Simulation summary

Calculations on Ge4S3Se5 [C2] with PBE yield a distance from germanium to the closest atom in its first coordination shell of 2.262 Å and a maximum first-shell bond length around germanium of 2.397 Å.
In the lab, Ni (Fm-3m) shows a bulk modulus of 186 GPa (300 K). With EAM (force field), we obtain for hexagonal close-packed Ni a compression modulus of 176 GPa.
Calculations on Al1 O7 Sc1 Si2 [No. 5] with PBE yield a formation enthalpy of -2.97 eV atom⁻¹.
With HSE06@PBE, we obtain for Ca1 Cd1 Mg2 Se4 [No. 8] a calculated smallest valence-to-conduction band gap at the same k-point of 2.804 eV.
Calculations on C1 Hf1 N1 Ti1 [No. 123] (+1.5% biaxial strain in the (001) plane) with WC yield an electronic DOS in a window of about ±0.2 eV centered on the Fermi energy of 0.292 states/eV per atom, a ⟨vF⟩ of 6.732 10⁵ m/s, a strain energy of 9.507 meV atom⁻¹ and a half-trace of the in-plane stress tensor (compression negative) of 9.482 GPa.
Calculations on w-BN (+1.5% biaxial strain in the (0001) plane) with PBE yield a strain energy of 8.178 meV atom⁻¹ and a half-trace of the in-plane stress tensor (compression negative) of 14.66 GPa.
Calculations on ordered Ge0.25Si0.75O2 [No. 12] with PBEsol yield a hole conductivity effective mass (directional harmonic mean) of 1.257 mₑ.
With PET-MAD-S 1.6+D3(BJ) (machine-learned potential), we obtain for Al4P3As [Pm] a Debye temperature from elastic constants of 494.1 K.
With MACE-MPA-0 (machine-learned potential), we obtain for ordered Mg0.5Cd0.25Zn0.25O [No. 123] (-2% biaxial strain in the (110) plane) a strain energy of 7.569 meV atom⁻¹ and a half-trace of the in-plane stress tensor (compression negative) of -5.626 GPa.
Calculations on S2 Sn1 [No. 227] (+0.75% biaxial strain in the (001) plane) with PBE yield an average volume per atom of 24.6 Å³ per atom.
With r2SCAN, we obtain for Sc2 Se3 [No. 62] (+1% biaxial strain in the (100) plane) a hole conductivity effective mass (directional harmonic mean) of 0.498 mₑ, a strain energy of 1.587 meV atom⁻¹ and a half-trace of the in-plane stress tensor (compression negative) of 1.276 GPa.
With PBE, we obtain for Fe1 H1 Se2 [No. 58] (+2% biaxial strain in the (001) plane) a maximum first-shell bond length around iron of 2.487 Å and a strain perpendicular to the (001) plane of -1.239 %.